crystal; space group; system; method; substitution energy E_sub [eV]
Ga6Te3SeS2; Cm; Al_Ga center (site 4 of 6), 1 in 18; rVV10; -0.1
ordered Sc2CuGa0.5Al0.5; R-3m; Pb_Al center, 1 in 4; r2SCAN; 0.0